Task: estimate the DFT (PBEsol) result for a cluster of 5 Sn atoms on the clean β-Si3N4(0001) surface (best structure from the search, no reaction with the substrate) (remark: the same calculation in r2SCAN+rVV10 missed its lab check; the program warned about an electronic state; the surface is metastable, as it has a lower form).
Answer: binding energy per atom relative to free atoms (positive = bound) 4.53 eV